DFT results

At the HSE06 level, monoclinic GeN3Cl in P2_1/m shows a theoretical band gap of 3.91 eV.

According to GW (G0W0 from r2SCAN), Nb4N4SO3 in P1 has a theoretical band gap of 1.81 eV.

At the DD-r2SCANH level, rhombohedral BiTlNa2Br6 in R3 shows a theoretical band gap of 4.68 eV.

At the HSE06 level, Y2SnC in R-3m shows a theoretical band gap of 0.00 eV.

At the LDA+SOC level, V3Hg in Pm-3n shows a theoretical band gap of 0.00 eV.

According to B1WC, triclinic ZnScRbBrCl5 in P1 has a theoretical band gap of 4.77 eV.

At the GLLB-SC level, rhombohedral ZnBeTe2 in R3m ((0001)-plane biaxial strain: +4.5%) shows a theoretical band gap of 2.29 eV.

At the r2SCAN+D3(BJ) level, monoclinic TiZrTe4 in C2/m (under 3 GPa) shows a theoretical band gap of 0.00 eV.